Calculated properties

An In atom (bonded to 5 O at 2.03 to 2.48 Å) in a-InGaZnO4 cooled at a rate of 270 × 10¹² K/s (undefected host, quenched structure no. 8) was studied in LAK on r2SCAN geometries (remark: such values missed their lab check, which had only other elements; a learned potential made the glass), where its quadrupole coupling C_Q of ¹¹⁵In equals -219 MHz.